{"compound": "antifluorite magnesium silicide", "system": "silicon-site bismuth (BiSi), 1/16 substitution", "method": "DFT (r2SCAN)", "lattice constant a [Å]": 6.369, "mean distance from the doped site to its 8 nearest neighbours [Å]": 2.940, "change in volume per atom [%]": 1.504}
{"compound": "Ga14Se7Bi2Te12", "space_group": "P1", "system": "middle pair", "method": "MS-PBEl", "calculated widest gap near the Fermi level [eV]": 1.020, "calculated gap between filled and empty levels [eV]": 0.000}
{"compound": "ScInSe2", "space_group": "R-3m", "system": "(11-20) surface, 9.6-Å-thick slab", "method": "MS2", "remark": "doubtful: it includes the strain energy of another functional's geometry", "surface energy [J/m2]": 0.6}
{"compound": "LaCu7O12", "space_group": "Im-3", "system": "neutral oxygen-site vacancy (VO), vs. pure elements, 40 atoms/cell", "method": "hybrid DFT (HSE06)", "remark": "doubtful: it includes the strain energy of another functional's geometry", "formation energy [eV]": -0.3}
{"compound": "BaLaNiRuO6", "space_group": "I-4", "method": "r²SCAN+rVV10", "largest spin moment on one atom [μB]": 1.773}
{"compound": "Ca4AuAgN2", "space_group": "Amm2", "method": "SevenNet-l3i5+D3(BJ) (machine-learned potential)", "volume [Å³/atom]": 19}
{"compound": "Nb7Rh", "space_group": "R-3m", "system": "neutral niobium-site vacancy (VNb) (site 1 of 3), cell size N_atoms = 32", "method": "hybrid DFT (HSE06)", "density of states within about 0.4 eV of the Fermi level [states/eV per atom]": 0.769}
{"compound": "AgGa2AsSeS", "space_group": "C2221", "method": "PET-OMat-S (machine-learned potential)", "bulk modulus [GPa]": 55}
{"compound": "MoAl5", "space_group": "P6322", "system": "aluminum-site beryllium (BeAl) (site 1 of 3), 1/40 substitution", "method": "PET-OMat-S (machine-learned potential)", "substitution energy [eV]": 0.9}
{"compound": "CuC4N2H4Cl2", "space_group": "C2/m", "system": "sheet, 2 layers", "method": "HSE06+D3", "calculated band gap [eV]": 3.0}
{"compound": "V4MnIr5", "space_group": "P4/mmm", "system": "vanadium-site tantalum (Ta_{V}) (site 2 of 2), 25% Ta doping", "method": "PBEsol+SOC", "density of states within about 0.4 eV of the Fermi level [states/eV per atom]": 1.076, "net spin moment of the cell [μB]": 2.849, "largest spin moment on one atom [μB]": 2.772, "largest orbital moment on one atom, in size [μB]": 0.036}
{"compound": "Sr4NiPd3In4", "space_group": "Pm", "method": "SevenNet-l3i5 (machine-learned potential)", "energy of mixing from SrPdIn and SrNiIn in the Pnma structure [meV/atom]": -2.374}